| crystal | space group | system | method | remark | result |
|---|---|---|---|---|---|
| GaN | - | point defect Mo_Ga, global-minimum configuration found for each charge state | DD-r²SCAN | not checked against measurements | lowest of the three principal elastic dipole components, charge +2, Fermi level pinned to the VBM (positive = lattice dilation) 1.3 eV; elastic dipole tensor, middle principal component, q = +2, EF at VBM, positive if the defect expands the lattice 9.3 eV; maximum principal elastic dipole, charge +2, EF − E_VBM = 0 (positive for expansion) 10.8 eV |
| C54 TiSi2 | - | point defect Hf_Ti | RPBE | not checked against measurements | lowest eigenvalue of the elastic dipole tensor (positive for lattice expansion) 4.7 eV; intermediate eigenvalue of the elastic dipole tensor (positive for lattice expansion) 5.9 eV; largest principal value of the elastic dipole tensor (positive for lattice expansion) 6.3 eV |
| CuAu-I ordered GaInAs2 | P-4m2 | (H_i + V_In) complex, ordered alloy, lowest-energy configuration for each charge state | DD-r²SCAN | not checked against measurements | lowest of the three principal elastic dipole components, charge -2, Fermi level pinned to the VBM (positive = lattice dilation) -10.7 eV; elastic dipole tensor, middle principal component, q = -2, EF at VBM, positive if the defect expands the lattice -8.7 eV; maximum principal elastic dipole, charge -2, EF − E_VBM = 0 (positive for expansion) -2.1 eV |
| baddeleyite-type HfO2 | - | (Li_i + N_O) complex, global-minimum configuration found for each charge state | DD-r²SCAN | not checked against measurements | lowest principal value of the force dipole tensor at defect charge q = 0 (positive when it dilates the crystal) -0.2 eV; median of the three elastic dipole tensor eigenvalues for the defect with charge 0 (positive when the crystal tends to expand) 3.6 eV; highest principal component of the elastic dipole tensor, P_max (charge state 0, positive for expansion of the host) 11.3 eV |